HfS₂Se₂Zr (space group P2/m, no. 10), substitutional bismuth on the selenium site (BiSe) (next to 3 Zr), 1 in 8 / DFT-LDA (remark: doubtful: it includes the strain energy of another functional's geometry) / energy of substitution 2.4 eV
Ge₃Si₂Sn (space group Pmm2, no. 25), substitutional aluminum on the tin site (AlSn) (site 2 of 2), 1 in 8 / HSE06 hybrid DFT / energy of substitution 0.2 eV
In₈S₇Se (space group Pm, no. 6), substitutional phosphorus on the sulfur site (PS) (site 1 of 7), 1 in 14 / r2SCAN+D3(BJ)-ATM / energy of substitution 2.4 eV
yttrium scandium indium nitride YSc₃In₂N₆ (space group C2, no. 5), substitutional silicon on the nitrogen site (SiN) (site 1 of 3), 1 in 18 / SevenNet-l3i5 (machine-learned potential) / energy of substitution 4.1 eV
mercury zinc telluride HgZn₃Te₄ (space group R3m, no. 160), substitutional bromine on the tellurium site (BrTe) (site 4 of 4), 1 in 16 / r2SCAN meta-GGA / energy of substitution 0.8 eV
titanium silicide Ti₅Si₃ (space group P6₃/mcm, no. 193), substitutional cadmium on the silicon site (CdSi), 1 in 12 / rev-vdW-DF2 (remark: doubtful: it includes the strain energy of another functional's geometry) / energy of substitution 2.9 eV
CoNiCuSi (space group F-43m), Mn substituting for Co, 1 in 8 / r2SCAN meta-GGA (remark: doubtful) / energy of substitution 0.1 eV
intermetallic MgLaRu (space group P31m, no. 157), substitutional nickel on the ruthenium site (NiRu) (next to 3 La and 6 Mg), 1 in 9 / MS-B86bl (remark: doubtful: it includes the strain energy of another functional's geometry) / energy of substitution -0.9 eV
PdSe2 (space group Pa-3), In substituting for Pd, 1 in 8 / SOGGA (remark: doubtful) / energy of substitution 0.6 eV
barium platinum phosphide BaPtP₂ (space group P2/m, no. 10), substitutional nickel on the platinum site (NiPt), 1 in 8 / HSE06 hybrid DFT / energy of substitution 1.0 eV
4Hb-Se₂Ta, substitutional tin on the selenium site (SnSe) (site 2 of 2), 1 in 24 / SevenNet-0 (machine-learned potential) (remark: doubtful: it includes the strain energy of another functional's geometry) / energy of substitution 1.8 eV
Y6RhZn (space group C2/m), Al substituting for Zn, 1 in 4 / HSE06 hybrid DFT / energy of substitution -0.1 eV